Computed values

MgCuAgGeO4 (No. 82) / SevenNet-0 (machine-learned potential) (remark: doubtful: the cell and its end members may not have kept one structure) / energy relative to the composition-weighted average of MgAg2GeO4 and MgCu2GeO4 in their I-4 forms 4.947 meV per atom